DFT results

With r2SCAN, we obtain for Zn at the Cu Σ11 (332) symmetric tilt GB with [1-10] tilt axis (fcc) (substitutional at the most compressed Cu site, one solute per 1.20 nm²) (remark: this method missed its lab check) an energy change on moving the solute from a substitutional site in bulk Cu to the segregation site of 0.02 eV.